compound  system  method  remark  out-of-plane internal field E$_{int}$ in the film (positive if parallel to the polarization) [MV/cm]
wurtzite Al$_{0.67}$Sc$_{0.33}$N(0001) film sandwiched between two Pt(111) electrodes under short-circuit boundary conditions  8 cation planes thick, ordered alloy with zigzag chains of the rarer cation, fcc Pt strained to fit the film, single domain, with 1/3 F added for each outermost cation at its top interface, polarized away from the top interface  LDA on r²SCAN+rVV10 geometries  not checked against measurements; an interface reacted  0.6
a shorted capacitor of polar (Pca21) ZrO2 (001) between Re(0001) electrodes  8 cation planes thick, hcp Re strained to fit the film, abrupt single-domain model, polarization counted from cubic fluorite  RPBE on r²SCAN+rVV10 geometries  not checked against measurements; the electrode is strained by up to 6.0%  4.8
a shorted capacitor of tetragonal (P4mm) BaTiO3 (001) on SrO-ended SrRuO3(001) and under SrO-ended SrVO3(001)  17 cation planes thick, ending in TiO2, cubic perovskite SrRuO3 and cubic perovskite SrVO3 strained to fit the film, abrupt single-domain model, polarized away from the top interface  RPBE on r²SCAN+rVV10 geometries  not checked against measurements; sensitive to spin; a band edge is near the Fermi level in r2SCAN+rVV10, so carriers may spill into the film  -1.2
a shorted capacitor of polar (Pca21) ZrO2 (001) between Mo(110) electrodes  8 cation planes thick, bcc Mo strained to fit the film, abrupt single-domain model, polarization counted from cubic fluorite, with 1/2 F added for each outermost cation at its top interface, polarized away from the top interface  TASK on r²SCAN+rVV10 geometries  not checked against measurements  -0.2
a shorted capacitor of polar (Pca21) ZrO2 (111) between Ru(0001) electrodes  6 cation planes thick, hcp Ru strained to fit the film, abrupt single-domain model, polarization counted from cubic fluorite, with 1/2 O added for each outermost cation at its top interface, polarized away from the top interface  TASK on r²SCAN+rVV10 geometries  not checked against measurements  -1.8
ferroelectric Pca2_1 HfO$_{2}$(001) film sandwiched between W(110) electrodes under short-circuit conditions  8 cation planes thick, bcc W strained to fit the film, abrupt single-domain model, polarization counted from cubic fluorite, with 1/2 H added for each outermost cation at its top interface, polarized toward the top interface  LDA on r²SCAN+rVV10 geometries  not checked against measurements  1.8
a shorted capacitor of polar (Pca21) Hf0.5Zr0.5O2 (001) between W(110) electrodes  8 cation planes thick, ordered alloy, bcc W strained to fit the film, single domain, polarization counted from cubic fluorite, with Si in place of all the outermost cations at its top interface, polarized toward the top interface  PBEsol on r²SCAN+rVV10 geometries  not checked against measurements  -0.6
wurtzite ZnO(0001) capacitor with Mo-terminated MoN(0001) electrodes under short-circuit boundary conditions  8 cation planes thick, NiAs-type MoN strained to fit the film, single domain  PBEsol on r²SCAN+rVV10 geometries  not checked against measurements; an interface reacted; a band edge is near the Fermi level in r2SCAN+rVV10, so carriers may spill into the film  -1.4